DFT results

Formula, Space group, System, Theory, Result
Ba2HgO2Br2, "C2/m, no. 12", "+2.4% strain along the [001] axis, no transverse cell relaxation", DSH, theoretical E_g^dir 6.411 eV
Au2In2Sb, "P-3m1, no. 164", -1.5% uniaxial deformation along [11-20], r2SCAN, electronic density of states near the Fermi level (within about 0.2 eV) 0.372 states/eV per atom
RbInSe, Cmcm, -, PBEsol, mass density 4.695 g/cm^3; mean nearest-neighbour (NN) spacing 2.976 Å; cell parameter a 4.064 Å; length of lattice vector b 18.18 Å; c lattice constant 5.347 Å; ⟨d⟩ from the Rb site to its 14 NNs 3.854 Å
lithium hexafluoroniobate, "C2/m, no. 12", -, DD-PBE0+SOC, theoretical E_g^dir 10.82 eV